Computed values

formula  case  functional  remark  result
clean (010) surface of β-Ga<sub>2</sub>O<sub>3</sub>  surface Ga atom (bonded to 3 O, and to N of the adsorbate; 0.2 Å below the adsorbate-free surface's top heavy atom) beside reacted trisilylamine (split into H8NSi3 (on Ga and O) and H (on Ga)), coverage 0.73 per nm²  PBEsol ΔSCF on r2SCAN+rVV10 geometries  its lab check passed, but had no case like this; the surface is metastable, as it has a lower form; other products may be lower  Ga 2p3/2 relative binding energy (substrate line set to zero) 0.10 eV
bare GaAs(110)  surface Ga atom (bonded to 3 As, and to N of the adsorbate; 0.2 Å below the adsorbate-free surface's top heavy atom) beside intact adsorbed HfCp(NMe2)3, coverage 0.74 per nm²  HSE06 ΔSCF on r2SCAN+rVV10 geometries  its lab check passed, but had no case like this  Ga 2p3/2 relative binding energy (substrate line set to zero) -0.09 eV
clean (10-10)-oriented GaN surface  surface Ga atom (bonded to 3 N, and to C of the adsorbate; 0.2 Å above the adsorbate-free surface's top heavy atom) beside reacted SiHMe3 (split into C2H7Si (on N) and CH3 (on Ga)), coverage 1.01 per nm²  r2SCAN ΔSCF on r2SCAN+rVV10 geometries  its lab check passed, but had no case like this; other products may be lower  Ga 2p3/2 relative binding energy (substrate line set to zero) 0.30 eV; initial-state component of the Ga 2p3/2 binding energy shift with respect to the substrate line 0.14 eV; Ga 2p3/2 core-level shift from the substrate line (final-state part only) 0.16 eV